PtNi₉Ge₂ in P4/mmm by DFT-r2SCAN => number of 3d electrons per nickel atom in filled states 8.8, occupied Ni 3d band centre relative to E_F -2.08 eV, number of 5d electrons per platinum atom in filled states 9.0, occupied Pt 5d band centre relative to E_F -4.02 eV, number of 4s electrons per germanium atom in filled states 1.5, occupied Ge 4s band centre relative to E_F -9.95 eV
Zn₅Pt₄La₂ in Fmmm by DFT-r2SCAN => number of 5d electrons per lanthanum atom in filled states 2.4, occupied La 5d band centre relative to E_F -2.66 eV, number of 4f electrons per lanthanum atom in filled states 0.2, occupied La 4f band centre relative to E_F -2.30 eV, number of 5d electrons per platinum atom in filled states 9.2, occupied Pt 5d band centre relative to E_F -3.20 eV